Na on 1L 1T-ZrS2 (one adsorbed atom) by rev-vdW-DF2 (remark: the same calculation in r2SCAN+rVV10 missed its lab check on barriers) => lowest hopping diffusion barrier 0.129 eV